First-principles data

the gas-phase ion-pair formation e⁻ + GaMe(NiPr2) → GaMe⁺ + NiPr2⁻ + e⁻
functional: ωB97M-V//ωB97X-D3(BJ)
remark: not checked against measurements
thermochemical threshold energy at 0 K: 8.49 eV

the gas-phase dissociative electron attachment e⁻ + SnHI3 → SnI3 + H⁻
functional: B2GP-PLYP-D3(BJ)//ωB97X-D3(BJ)
remark: not checked against measurements
thermochemical threshold energy at 0 K: 2.03 eV

the gas-phase dissociative electron attachment e⁻ + CF3Cl → CF3 + Cl⁻
functional: PBE0-D3(BJ)//ωB97X-D3(BJ)
remark: not checked against measurements
thermochemical threshold energy at 0 K: 0.10 eV

gas-phase dissociative ionization e⁻ + Si2 → Si⁺ + Si + 2 e⁻, parent molecule: disilicon
functional: B2GP-PLYP-D3(BJ)//ωB97X-D3(BJ)
remark: not checked against measurements
thermochemical threshold energy at 0 K: 11.20 eV

dipolar dissociation (DD) channel e⁻ + V(SH)3 → [SH]⁻ + [V(SH)2]⁺ + e⁻ (gas phase)
functional: r2SCAN-D4//ωB97X-D3(BJ)
remark: not checked against measurements
thermochemical threshold energy at 0 K: 8.72 eV

gas-phase dissociative ionization e⁻ + BH2(NMe2) → BH(NMe2) + H⁺ + 2 e⁻
functional: CCSD(T)//ωB97X-D3(BJ)
remark: not checked against measurements
thermochemical threshold energy at 0 K: 18.13 eV

gas-phase dissociative ionization e⁻ + SiI(OMe) → Si(OMe)⁺ + I + 2 e⁻
functional: PBE0-D3(BJ)//ωB97X-D3(BJ)
remark: not checked against measurements
thermochemical threshold energy at 0 K: 9.54 eV

electron-attachment-induced fragmentation of vapor-phase TaF2Cl3 into TaFCl3⁻ and neutral F
functional: CCSD(T)//ωB97X-D3(BJ)
remark: not checked against measurements
thermochemical threshold energy at 0 K: 3.55 eV

the gas-phase dissociative ionization e⁻ + SiH2(NEt2)2 → SiH(NEt2)2 + H⁺ + 2 e⁻
functional: ωB97M-V//ωB97X-D3(BJ)
remark: not checked against measurements
thermochemical threshold energy at 0 K: 17.43 eV

the gas-phase dissociative ionization e⁻ + S(OH) → S + OH⁺ + 2 e⁻
functional: PBE0-D3(BJ)//ωB97X-D3(BJ)
remark: not checked against measurements
thermochemical threshold energy at 0 K: 16.26 eV

the gas-phase dissociative electron attachment e⁻ + SeEt2 → SeEt + C2H5⁻
functional: ωB97M-V//ωB97X-D3(BJ)
remark: not checked against measurements
thermochemical threshold energy at 0 K: 2.79 eV

gas-phase dissociative ionization e⁻ + GaMe2(NiPr2) → GaMe(NiPr2)⁺ + CH3 + 2 e⁻
functional: PBE0-D3(BJ)//ωB97X-D3(BJ)
remark: not checked against measurements
thermochemical threshold energy at 0 K: 8.60 eV

Cl atom elimination upon electron attachment to isolated AgCl(PH3) yielding Ag(PH3)⁻ as fragments held weakly together
functional: B2GP-PLYP-D3(BJ)//ωB97X-D3(BJ)
remark: not checked against measurements
thermochemical threshold energy at 0 K: 3.20 eV

electron-induced heterolytic cleavage SiF3(O2CH) → SiF2(O2CH)⁺ + F⁻ in the gas phase
functional: B2GP-PLYP-D3(BJ)//ωB97X-D3(BJ)
remark: not checked against measurements
thermochemical threshold energy at 0 K: 10.67 eV

the gas-phase dissociative electron attachment e⁻ + Mo(cod)(CO)4 → Mo(cod)(CO)3⁻ + CO, cod: 1,5-cyclooctadiene
functional: r2SCAN-D4//ωB97X-D3(BJ)
remark: not checked against measurements
thermochemical threshold energy at 0 K: 0.10 eV

gas-phase DEA reaction CoOCl2 + e⁻ → CoOCl + Cl⁻
functional: B2GP-PLYP-D3(BJ)//ωB97X-D3(BJ)
remark: not checked against measurements; the double hybrid and the other functionals disagree
thermochemical threshold energy at 0 K: -2.71 eV

gas-phase DEA process e⁻ + Li(O2CH) → Li + O2CH⁻
functional: r2SCAN-D4//ωB97X-D3(BJ)
remark: not checked against measurements
thermochemical threshold energy at 0 K: 1.76 eV

gas-phase dissociative electron attachment e⁻ + PdCpF → PdF + Cp⁻
functional: r2SCAN-D4//ωB97X-D3(BJ)
remark: not checked against measurements; a ground state's spin is unsure
thermochemical threshold energy at 0 K: 0.93 eV

gas-phase electron-impact dissociative ionization Co(NH2)2 + e⁻ → NH2⁺ + Co(NH2) + 2e⁻
functional: PBE0-D3(BJ)//ωB97X-D3(BJ)
remark: not checked against measurements
thermochemical threshold energy at 0 K: 14.63 eV

gas-phase ion-pair formation e⁻ + Zr(MeCp)Me(OMe) → ZrMe(OMe)⁺ + MeCp⁻ + e⁻
functional: B2GP-PLYP-D3(BJ)//ωB97X-D3(BJ)
remark: not checked against measurements
thermochemical threshold energy at 0 K: 8.96 eV

gas-phase dissociative ionization e⁻ + AlMe2I → AlMeI + CH3⁺ + 2 e⁻
functional: PBE0-D3(BJ)//ωB97X-D3(BJ)
remark: not checked against measurements
thermochemical threshold energy at 0 K: 13.33 eV

the gas-phase dissociative electron attachment e⁻ + CuF(vtms) → Cu(vtms)⁻ (as loosely held pieces) + F, vtms: vinyltrimethylsilane
functional: ωB97M-V//ωB97X-D3(BJ)
remark: not checked against measurements
thermochemical threshold energy at 0 K: 4.77 eV

electron-induced heterolytic cleavage POI2 → PI2⁺ + O⁻ in the gas phase
functional: PBE0-D3(BJ)//ωB97X-D3(BJ)
remark: not checked against measurements
thermochemical threshold energy at 0 K: 11.59 eV

GeCl2Br + Br⁺ + 2e⁻ channel in the electron ionization of gas-phase GeCl2Br2
functional: r2SCAN-D4//ωB97X-D3(BJ)
remark: not checked against measurements
thermochemical threshold energy at 0 K: 14.89 eV